Simulation summary

According to MACE-MPA-0 (machine-learned potential), WCrO6 in P4/mmm has an elastic constant C$_{44}$ of 48.20 GPa, a ν$_{VRH}$ of 0.237, a polycrystalline longitudinal sound velocity of 7.104 km/s, a polycrystalline shear wave velocity of 4.169 km/s and a Debye temperature from elastic constants of 573.9 K.

According to MACE-MPA-0 (machine-learned potential), ordered In$_{0.8}$Ga$_{0.2}$P in R3m, No. 160 has an elastic constant C$_{44}$ of 26.32 GPa.

According to DFT (LDA), Pb$_{2}$CGe in P-4m2, No. 115 has an elastic constant C$_{44}$ of 25.54 GPa, an isotropic shear modulus μ (Hill approximation) of 30.57 GPa, a Hill-averaged Young's modulus of 79.58 GPa, a ν$_{VRH}$ of 0.302, a polycrystalline longitudinal sound velocity of 3.443 km/s and a polycrystalline shear wave velocity of 1.835 km/s.

According to DFT (PBEsol), LaO in Fm-3m has an elastic constant C$_{44}$ of 50.87 GPa.

According to MACE-MPA-0 (machine-learned potential), Co$_{3}$Nb$_{3}$Ge$_{2}$Si in P-6, No. 174 has an elastic constant C$_{44}$ of 132.1 GPa.

At the SevenNet-0 (machine-learned potential) level, TaSi$_{3}$C$_{4}$ in P3m1, No. 156 shows an elastic constant C$_{44}$ of 75.27 GPa.

According to SevenNet-0+D3(BJ) (machine-learned potential), Mg2HfSiO6 in R3 has an elastic constant C$_{44}$ of 77.62 GPa, a ν$_{VRH}$ of 0.270, a polycrystalline longitudinal sound velocity of 6.894 km/s, a polycrystalline shear wave velocity of 3.868 km/s and a Debye temperature from elastic constants of 593.8 K.

At the MACE-MPA-0+D3(BJ) (machine-learned potential) level, NbTaLi$_{2}$O$_{6}$ in R-3, No. 148 shows an elastic constant C$_{44}$ of 106.7 GPa, a ν$_{VRH}$ of 0.231, a polycrystalline longitudinal sound velocity of 6.827 km/s, a polycrystalline shear wave velocity of 4.040 km/s and a Debye temperature from elastic constants of 603.2 K.

At the DFT (PBEsol) level, AlGa$_{2}$P$_{2}$Sb in P3m1, No. 156 shows an elastic constant C$_{44}$ of 34.98 GPa, a ν$_{VRH}$ of 0.268, a Vickers hardness predicted by an empirical model of 5.808 GPa, a polycrystalline longitudinal sound velocity of 5.391 km/s, a polycrystalline shear wave velocity of 3.035 km/s and a Debye temperature from elastic constants of 352.4 K.

At the DFT (PBEsol) level, SnCdBaH$_{2}$ in P3m1, No. 156 (remark: doubtful: differences from other cells or methods may come from unequal k-meshes, smearings or other settings) shows an elastic constant C$_{44}$ of 34.88 GPa.

According to MACE-MPA-0+D3(BJ) (machine-learned potential), Ga$_{3}$InSe$_{2}$S$_{2}$ in P3m1, No. 156 has an elastic constant C$_{44}$ of 14.41 GPa.

At the PET-MAD-S 1.6 (machine-learned potential) level, Nb$_{3}$Ta$_{4}$C$_{7}$ in R-3m, No. 166 shows an elastic constant C$_{44}$ of 191.3 GPa.